{"formula": "TaNbVW", "case": "(110) slab, thickness ≈ 11 Å", "xc": "HSE12s", "DOS within ~0.2 eV of EF [states/eV per atom]": 0.971}
{"formula": "LiO2", "sg": "P21/c", "case": "neutral O vacancy (4-fold site), 24-atom cell, O-rich", "xc": "HSE", "remark": "doubtful: it includes the strain energy of another functional's geometry", "defect formation energy [eV]": 0.41}
{"formula": "NaAgTeI6", "sg": "R3", "xc": "HSE06+D3", "crystal density [g/cm³]": 4.915, "average nearest-neighbor distance ⟨dNN⟩ [angstrom]": 2.971, "unit-cell edge length a [angstrom]": 7.579, "c lattice constant [angstrom]": 20.78, "mean nearest-neighbour (NN) distance of silver for a coordination number of 6 [angstrom]": 3.089, "mean nearest-neighbour (NN) distance of sodium for a coordination number of 6 [angstrom]": 3.178}
{"formula": "CaZnPtGe2", "sg": "I-4m2", "case": "(100) facet, 6.2 Å thick layer", "xc": "r²SCAN", "E_vac − EF [eV]": 3.99}
{"formula": "ordered Mg0.5Hg0.5S", "sg": "I-42d", "case": "Cl_S, 1 out of 16", "xc": "N12", "remark": "doubtful: it includes the strain energy of another functional's geometry", "ΔE_sub [eV]": 0.09}
{"formula": "Pt2ZnGa2", "case": "(100) film, about 14 Å thick (on the ordered crystal's own axes), with In for the outermost Ga", "xc": "r²SCAN", "E_vac − EF [eV]": 4.73}
{"formula": "ScAu5", "case": "(010) slab, about 8 Å thick, with platinum in place of the outermost gold", "xc": "r²SCAN", "calculated band gap [eV]": 0.00}
{"formula": "Pt2Pd3Cu", "sg": "P4/mmm", "case": "(110) facet, 3.9 Å thick layer", "xc": "HSE", "calculated band gap [eV]": 0.00}
{"formula": "HfTaAu", "sg": "P4/nmm", "case": "(100) surface, 5.1 Å film", "xc": "r²SCAN", "DOS within ~0.2 eV of EF [states/eV per atom]": 0.927}
{"formula": "W3Mo2GeSi9", "sg": "Fmm2", "case": "Va_Mo (q = 0), 45-atom supercell, elemental reference states", "xc": "BEEF-vdW", "remark": "doubtful: it includes the strain energy of another functional's geometry", "defect formation energy [eV]": 3.52}
{"formula": "AgCrTiS4", "sg": "P2", "case": "Ta_Ti (site 2 of 2), 1 out of 4", "xc": "PBEsol+DMFT", "largest local d moment surviving at long times in the paramagnet [μB]": 3.035, "largest instantaneous d-shell moment m_inst [μB]": 3.276}
{"formula": "NbMoSi", "sg": "Pnma", "xc": "PET-MAD-S 1.6 (machine-learned potential)", "bulk modulus B [GPa]": 189}